Calculated properties

CCSD(T)//ωB97X-D3(BJ) gives gaseous Rh(CO)(PH3) (name: carbonyl(phosphine)rhodium) (remark: not checked against measurements; a ground state's spin is unsure) an ionization energy (adiabatic) of 7.03 eV. CCSD(T)//ωB97X-D3(BJ) gives gaseous MoOF3 (name: trifluorooxomolybdenum) (remark: not checked against measurements) an ionization energy (adiabatic) of 9.08 eV, a vertical electron affinity (VEA) of 1.37 eV, an adiabatic electron affinity (AEA) of 2.33 eV and an anion VDE of 3.04 eV. PBE0-D3(BJ)//ωB97X-D3(BJ) gives gaseous PdF3 (name: palladium trifluoride) (remark: not checked against measurements; a ground state's spin is unsure) an ionization energy (adiabatic) of 12.52 eV. CCSD(T)//ωB97X-D3(BJ) predicts that gaseous CuF(NH2) (name: amidofluorocopper) (remark: not checked against measurements; a ground state's spin is unsure) has an ionization energy (adiabatic) of 9.88 eV. CCSD(T)//ωB97X-D3(BJ) predicts that gaseous PH2I (name: iodophosphine) (remark: not checked against measurements) has an ionization energy (adiabatic) of 9.24 eV, a vertical electron affinity (VEA) of 0.04 eV, an adiabatic electron affinity (AEA) of 1.18 eV and an anion VDE of 2.17 eV. B2GP-PLYP-D3(BJ)//ωB97X-D3(BJ) predicts that gaseous MoF2Cl4 (name: tetrachlorodifluoromolybdenum) (remark: not checked against measurements) has an ionization energy (adiabatic) of 10.32 eV, a vertical electron affinity (VEA) of 4.34 eV, an adiabatic electron affinity (AEA) of 4.62 eV and an anion VDE of 4.67 eV. PBE0-D3(BJ)//ωB97X-D3(BJ) predicts that gaseous MnI2 (name: manganese diiodide) (remark: not checked against measurements) has an ionization energy (adiabatic) of 9.35 eV and an adiabatic electron affinity (AEA) of 1.51 eV. r2SCAN-D4//ωB97X-D3(BJ) gives gaseous C2F5I (name: pentafluoroiodoethane) an ionization energy (adiabatic) of 10.01 eV. B2GP-PLYP-D3(BJ)//ωB97X-D3(BJ) predicts that gaseous ZrF2Cl (name: chlorodifluorozirconium) (remark: not checked against measurements) has an ionization energy (adiabatic) of 7.93 eV, a vertical electron affinity (VEA) of 1.08 eV, an adiabatic electron affinity (AEA) of 1.13 eV and an anion VDE of 1.19 eV. ωB97M-V//ωB97X-D3(BJ) gives gaseous InH(NH2) (name: amidohydridoindium) (remark: not checked against measurements; a structure keeps a stray imaginary mode) an ionization energy (adiabatic) of 6.60 eV, an adiabatic electron affinity (AEA) of 1.52 eV and an anion VDE of 1.81 eV. ωB97M-V//ωB97X-D3(BJ) gives gaseous WCl2Br (name: bromodichlorotungsten) (remark: not checked against measurements; a ground state's spin is unsure) an ionization energy (adiabatic) of 8.22 eV. CCSD(T)//ωB97X-D3(BJ) predicts that gaseous Rh(OH)2 (name: dihydroxorhodium) (remark: not checked against measurements; a ground state's spin is unsure) has an ionization energy (adiabatic) of 9.01 eV. CCSD(T)//ωB97X-D3(BJ) gives gaseous [CuCl]2 (name: copper monochloride dimer) (remark: not checked against measurements) an ionization energy (adiabatic) of 9.13 eV, a vertical electron affinity (VEA) of 0.72 eV, an adiabatic electron affinity EA_ad (anion undergoes rearrangement) of 1.74 eV and an anion VDE (rearranged anion structure) of 2.34 eV. ωB97M-V//ωB97X-D3(BJ) predicts that gaseous RhF2(OH) (name: difluoro(hydroxo)rhodium) (remark: not checked against measurements; a ground state's spin is unsure) has an ionization energy (adiabatic) of 10.67 eV. ωB97M-V//ωB97X-D3(BJ) predicts that gaseous NO3 (name: the neutral radical of the nitrato ligand) (remark: not checked against measurements) has an adiabatic ionization energy (AIE) with the cation as a loose complex of fragments of 11.49 eV, a vertical electron affinity (VEA) of 3.73 eV and an anion VDE of 4.23 eV. ωB97M-V//ωB97X-D3(BJ) gives gaseous GeCl2(SMe) (name: dichloro(methanethiolato)germanium) (remark: not checked against measurements) an ionization energy (adiabatic) of 7.63 eV.